DFT results

When Zn2SnO4 (P4122), with 6.25% of Zn replaced by Ti (1.5 × 10^21 cm^-3) (dopants: neutral and periodic, site neighbors: 6 O, lattice: undoped r2SCAN, site symmetry: 2, SOC: off) is calculated with HSE06 on r2SCAN geometries (remark: not checked against measurements), the calculated mean position of the majority-spin Ti d level in the band gap with respect to the valence band top is 2.53 eV, the calculated lower band edge of the majority-channel Ti d gap level with respect to the VBM is 2.51 eV, the calculated upper edge of the majority-spin titanium d level in the band gap above the valence-band maximum is 2.54 eV, the filling of the majority-spin Ti d level in the gap is 100 % and the Ti contribution to the Ti d level within the band gap, majority-spin channel is 86 %.